DFT results

Ir4P4Te3S (R3)
functional: HSE
density: 10.33 g/cm³
mean distance to the nearest neighbour: 2.378 Å
lattice constant a: 8.367 Å
lattice constant c: 10.40 Å
mean distance from Te to its 4 nearest neighbours: 2.556 Å
mean distance from S to its 4 nearest neighbours: 2.482 Å

rhombohedral indium sulphide (R-3c, no. 167), shear strain of +4.5% between the [0001] and [1-100] directions
functional: DFT-LDA
lowest optical phonon at the zone centre (negative if imaginary): 62.22 cm⁻¹

orthorhombic ScSbO4 (Cmmm, no. 65), [010] axis strained uniaxially by -0.8%
functional: r²SCAN
lattice constant a: 6.609 Å
lattice constant b: 6.832 Å
lattice constant c: 3.145 Å
density: 5.396 g/cm³
mean distance to the nearest neighbour: 1.995 Å
shortest distance from Sb to its first shell of neighbours: 1.946 Å

triclinic CdPbGePAs (P1, no. 1)
functional: vdW-DF2
density of states within about 0.4 eV of the Fermi level: 0.257 states/eV per atom